crystal  symmetry  method  V/N [A^3/atom]
La4CSe2S  P2/m, #10  r²SCAN+rVV10  26
RbMgSbS3  P2_1/m, #11  r²SCAN+rVV10  29